crystal & space group & case & functional & remark & quadrupole coupling eQVzz/h of ⁴⁷Ti [MHz] \\
\hline
monoclinic ZrO2 & P21/c & Hf on Zr's site next to Ti on Zr's site, charge -2, spin 1, about C1 symmetry, nucleus: Ti with 7 O at 2.15 to 2.34 Å, part of the defect and with the most spin & r2SCAN on HSE06 geometries & not checked against measurements & -18.3 \\
anatase TiO$_2$ & I4$_1$/amd & $\mathrm{Mg_{Ti}}$-$\mathrm{N_{O}}$ associate, charge 0, spin 1/2, about Cs symmetry, nucleus: Ti with 5 O at 1.77 to 2.06 Å and 1 N at 2.02 Å, 2.02 Å from the atom with the most spin & PBEsol on HSE06 geometries & the sign means little, as η is near 1 & 37.7 \\